Simulation summary

compound; space group; case; theory; remark; substitution energy [eV]
Cu3Au-type PtCu₃; -; Mn dopant on a Pt site (MnPt), 1 in 8; HSE; doubtful: it includes the strain energy of another functional's geometry; 0.34
I1 La1 Tl1; -; Sr dopant on a La site (SrLa) in a sheet, 1 in 8; HSE; doubtful: a reported test of magnetic order or of stability may not show what is said of it; 0.31
R-niobium pentoxide; C2/m, #12; Se dopant on an O site (SeO) (next to 3 Nb), 1 in 30; r2SCAN+rVV10; -; 4.98
Al3 Ca4 Si1; Pmm2, #25; Zn dopant on a Si site (ZnSi), 1 in 4; r²SCAN; -; 0.82